Calculated properties

Calculations on the (211) surface of Sc2HfO5 in P-1 (against: GaAs) with r2SCAN meta-GGA (remark: about 0.3 eV less on a face of like energy) yield an ionization potential (semilocal DFT) of 6.82 eV and an electron affinity (semilocal DFT) of 2.30 eV. With r2SCAN+rVV10, we obtain for the (001) surface of Li2Mo2O7 in P-1 an ionization potential (semilocal DFT) of 8.29 eV and an electron affinity (semilocal DFT) of 5.27 eV. Calculations on the (3-2-12) surface of AlB6Ba6BiO18 in No. 148 (against: Si) with r2SCAN+rVV10 (remark: about 0.6 eV less on a face of like energy) yield an ionization potential (semilocal DFT) of 5.45 eV and an electron affinity (semilocal DFT) of 0.95 eV. Calculations on the (0001) surface of GeK2O8P2 in No. 147 with r2SCAN+rVV10 yield an ionization potential (semilocal DFT) of 5.24 eV and an electron affinity (semilocal DFT) of 0.02 eV.